CdF$_{6}$Sn$_{2}$ (space group #2) was studied in r²SCAN+rVV10, where its Cd 4d PDOS per atom integrated over occupied states equals 10, its Cd 4d-band center vs. VBM (occupied states) equals -6.82 eV, its Sn 5s PDOS per atom integrated over occupied states equals 1.6, its Sn 5s-band center vs. VBM (occupied states) equals -3.38 eV, its Sn 5p PDOS per atom integrated over occupied states equals 0.9 and its Sn 5p-band center vs. VBM (occupied states) equals -3.40 eV.